DFT results

Formula, System, Method, Remark, Result
clean β-Si3N4(0001) surface, "N atom (bonded to 2 C and Hf) of intact adsorbed HfCp(NMe2)3, adsorption density 0.67 nm⁻²", r2SCAN ΔSCF on r2SCAN+rVV10 geometries, "not checked against measurements; the surface is metastable, as it has a lower form; partly dissociated, with a bond stretched by over 18%; at best metastable, as a reacted form is lower", "N 1s core-level shift (CLS) vs. N bonded to 2 C and Hf in gas-phase CpHf(NMe2)3, averaged over 3 such atoms 0.35 eV; N 1s ΔEi, initial-state part, relative to N bonded to 2 C and Hf in gaseous HfCp(NMe2)3, averaged over 3 such atoms 1.38 eV; ΔEFS, final-state part of the N 1s CLS referenced to N bound to 2 C and Hf in gaseous CpHf(NMe2)3, mean of 3 such atoms -1.03 eV"
bare Cu(111) surface, "N atom (bonded to H and 2 C, and to Cu of the surface) of intact adsorbed HNEtMe, adsorption density 1.14 nm⁻²", RPBE ΔSCF on r2SCAN+rVV10 geometries, not checked against measurements, "core-level N 1s binding-energy shift (relative to N bonded to H and 2 C in gaseous HNEtMe, after adding the adsorbate-free surface's work function) -0.31 eV"
distorted cubic TaN(100) without adsorbates, "N atom (bonded to Ta of the surface) of adsorbed atomic N, adsorption density 0.65 nm⁻²", RPBE ΔSCF on r2SCAN+rVV10 geometries, "not checked against measurements; the thin slab distorts; the surface is metastable, as it has a lower form; the slab is probably too thin, so it may be 0.4 eV off; a bond of the surface opens", XPS chemical shift of N 1s vs. N bonded to 3 H in NH3(g) (adsorbate-free surface work function added) -7.47 eV
Si4O5N2/Si(001), N atom (bonded to 1 H at 1.03 Å and 3 Si at 1.79 to 1.90 Å; bonded to the added H; 0.5 Å into the amorphous Si4O5N2 from the interface) at a regular Si-Si bond with added 2 H (charge +2; 0.6 Å into the Si from the interface) in a stack, HSE06 ΔSCF, atoms' shifts narrowly missed their lab check; one small model of the interface, "N 1s BE shift (reference: mean peak position inside the amorphous Si4O5N2, defect absent) 2.09 eV"
hydroxylated anatase TiO2(001) surface (4.7 terminal OH/nm²), "N atom (in C7H18NSi, which has no bond to the surface; bonded to H, 2 C and Si; donating an H bond to O) of reacted trimethyl(pyrrolidino)silane (turned into C7H18NSi (with H from the slab, with no bond to the surface)), adsorption density 0.78 nm⁻²", r2SCAN ΔSCF on r2SCAN+rVV10 geometries, not checked against measurements; the real surface's full reconstruction is left out; other products may be lower, core-level N 1s binding-energy shift (relative to N bonded to 2 C and Si in gaseous SiMe3(NC4H8)) 2.98 eV; initial-state part of the N 1s shift (relative to N bonded to 2 C and Si in gaseous SiMe3(NC4H8)) 4.01 eV; final-state (screening) part of the N 1s shift (relative to N bonded to 2 C and Si in gaseous SiMe3(NC4H8)) -1.03 eV
fluorinated monoclinic HfO2(-111) with a surface F density of 18.3 × 10¹⁴ cm⁻², "N atom (bonded to 3 C, and to Hf of the surface) of intact adsorbed NMe3, adsorption density 0.76 nm⁻²", PBEsol ΔSCF on r2SCAN+rVV10 geometries, "not checked against measurements; the surface is metastable, as it has a lower form; a bond of the surface opens", core-level N 1s binding-energy shift (relative to N bonded to 3 C in gaseous NMe3) 1.84 eV
(101) surface of α-cristobalite SiO2 with a single-silanol density of 4.9 nm⁻², "N atom (in C4H13N2O3Si; bonded to 2 C and Si) of the adsorbed product of the step O-SiH(NMe2)2* + O3 → O-Si(NMe2)2(OOOH)* (earlier: SiH(NMe2)3 binds at O-H and loses NMe2 as HNMe2), adsorption density 0.61 nm⁻²", PBEsol ΔSCF on r2SCAN+rVV10 geometries, not checked against measurements; the product may have lower forms, shift in nitrogen 1s binding energy from that of nitrogen bonded to 2 C and Si in tris(dimethylamino)silane vapour 0.51 eV
bare Ti(0001) surface, "N atom (in C2H6N; bonded to 2 C, and to 2 Ti of the surface) of reacted SiMe2(NMe2)2 (split into C4H10NSi (on Ti), 2 × H (on Ti) and C2H6N (on Ti)), adsorption density 0.84 nm⁻²", RPBE ΔSCF on r2SCAN+rVV10 geometries, not checked against measurements; other products may be lower, work-function-corrected N 1s BE shift (adsorbate-free surface Φ added) relative to N bonded to 2 C and Si in gas-phase Me2Si(NMe2)2 -0.72 eV